With HSE06, we obtain for Al on Si's site next to Ga on Si's site in alpha-quartz SiO2 in P3221 (remark: the host may rearrange around Al_Si–Ga_Si(+1)) a defect magnetic moment μ in the q = +1 state of 1 Bohr magnetons.